First-principles data

* Sn_4 cluster on monolayer MoTe2, unreacted with the surface: HSE06+D3(BJ)//r²SCAN+rVV10 (remark: the same calculation in r2SCAN+rVV10 missed its lab check; the program warned about an electronic state) energy of the heaped or upright form less the flat-lying form 0.85 eV